Q: What does r2SCAN meta-GGA give for Co1 La2 (space group P3̄m1, No. 164)?
A: The magnetization M is 0.65 Bohr magnetons per atom.